DFT results

Formula; Space group; System; Functional; Result
ScP; Fm-3m; in the unit cell of ScAs; r²SCAN; "Drude plasma energy (mean over directions) 2.150 eV; resistivity times mean free path, ρλ (mean over directions) 67.57 10⁻¹⁶ Ω m²; Poisson's ratio (Hill average) 0.186; longitudinal speed of sound in a polycrystal 6.970 km/s; transverse speed of sound in a polycrystal 4.330 km/s; elastic Debye temperature 519.1 K"
rhombohedral Sb; -; -; r²SCAN; "Drude plasma energy (mean over directions) 2.358 eV; Drude plasma energy (in the basal plane) 2.660 eV; Drude plasma energy (along c) 1.592 eV; resistivity times mean free path, ρλ (mean over directions) 88.30 10⁻¹⁶ Ω m²; resistivity times mean free path, ρλ (in the basal plane) 71.29 10⁻¹⁶ Ω m²; resistivity times mean free path, ρλ (along c) 168.9 10⁻¹⁶ Ω m²"